Computed values

Sc$_{8}$C$_{3}$S$_{4}$F (space group R$\bar{3}$m) / r2SCAN meta-GGA / PDOS(E$_{F}$) of scandium 3d orbitals per eV per atom of Sc: 0.52 / PDOS(E$_{F}$) of carbon 2p orbitals per eV per atom of C: 0.067 / PDOS(E$_{F}$) of sulfur 3p orbitals per eV per atom of S: 0.050 / PDOS(E$_{F}$) of fluorine 2p orbitals per eV per atom of F: 0.030
Y$_{3}$Pd$_{2}$Si$_{3}$ (space group Cmcm) / r2SCAN meta-GGA / PDOS(E$_{F}$) of yttrium 4d orbitals per eV per atom of Y: 0.41 / PDOS(E$_{F}$) of palladium 4d orbitals per eV per atom of Pd: 0.16 / PDOS(E$_{F}$) of silicon 3p orbitals per eV per atom of Si: 0.22
Zr$_{4}$VNi$_{4}$P$_{4}$ (space group I4/m) / r2SCAN meta-GGA / electric field gradient (EFG) V$_{zz}$ at zirconium nuclei: -3.01 ×10²¹ V/m² / asymmetry parameter of the electric field gradient at Zr: 0.58 / magnitude of e²qQ/h at the Zr site: 12.8 MHz / frequency of the uppermost Zr NQR line: 3.63 MHz / electric field gradient (EFG) V$_{zz}$ at vanadium nuclei: -2.02 ×10²¹ V/m² / asymmetry parameter of the electric field gradient at V: 0.00
RhCu$_{5}$Zn$_{2}$ (space group Pbam) / r2SCAN meta-GGA / plasma frequency ω$_{p}$: 4.81 eV / rms Fermi velocity ⟨v_F²⟩^(1/2): 6.12 ×10⁵ m/s / product of resistivity and mean free path: 14.4 ×10⁻¹⁶ Ω m² / lowest free-carrier plasma energy: 4.06 eV / largest principal plasma frequency: 5.51 eV / electrical resistivity times electron mean free path (ρ·λ) for transport along the best axis: 10.8 ×10⁻¹⁶ Ω m²
Ca3CeNp2N6 (space group C2/m) / r2SCAN meta-GGA / n-type DOS effective mass: 7.0 m_0 / effective density of states at the conduction band edge at 300 K: 4.6e+20 per cm³ / energy separation to the next conduction band of the same spin: 0.10 eV / effective hole mass: 4.1 m_0 / valence band DOS mass: 6.7 m_0 / effective valence band density of states (300 K): 4.4e+20 per cm³
TiRhCu (space group C2/c) / r2SCAN meta-GGA / plasma frequency ω$_{p}$: 3.19 eV / rms Fermi velocity ⟨v_F²⟩^(1/2): 3.58 ×10⁵ m/s / product of resistivity and mean free path: 18.8 ×10⁻¹⁶ Ω m² / lowest free-carrier plasma energy: 2.75 eV / largest principal plasma frequency: 3.54 eV / electrical resistivity times electron mean free path (ρ·λ) for transport along the best axis: 16.1 ×10⁻¹⁶ Ω m²
Zr$_{3}$NbCo$_{8}$ (space group R3m) / r2SCAN meta-GGA / plasma frequency ω$_{p}$: 2.48 eV / rms Fermi velocity ⟨v_F²⟩^(1/2): 2.02 ×10⁵ m/s / product of resistivity and mean free path: 17.9 ×10⁻¹⁶ Ω m² / lowest free-carrier plasma energy: 2.22 eV / largest principal plasma frequency: 2.60 eV / electrical resistivity times electron mean free path (ρ·λ) for transport along the best axis: 16.0 ×10⁻¹⁶ Ω m²
MgNi2O4 (space group Cmcm) / r2SCAN+U / nearest-neighbour Ni–O distance: 1.88 Å / nearest-neighbour Mg–O distance: 2.02 Å
La2Pt2Ga (space group Cmmm) / r2SCAN meta-GGA / bulk modulus: 80 GPa
Sr$_{2}$Ni$_{15}$Zn$_{2}$ (space group R$\bar{3}$m) / r2SCAN meta-GGA / average QTAIM atomic volume of Sr: 15.9 Å3 / average QTAIM atomic volume of Ni: 12.9 Å3 / average QTAIM atomic volume of Zn: 11.6 Å3
monoclinic CuF$_{2}$ / r2SCAN meta-GGA / stiffness matrix element C$_{11}$: 111 GPa / stiffness matrix element C$_{12}$: 67.3 GPa / stiffness matrix element C$_{13}$: 74.3 GPa / stiffness matrix element C$_{22}$: 108 GPa / stiffness matrix element C$_{23}$: 82.3 GPa / stiffness matrix element C$_{33}$: 127 GPa
Y$_{2}$NiAg (space group P4/mmm) / r2SCAN meta-GGA / E$_{form}$: -0.31 eV atom⁻¹